Computed values

According to r²SCAN, tetragonal Pt5GeSb [P4/mmm] has a B0 of 197 GPa.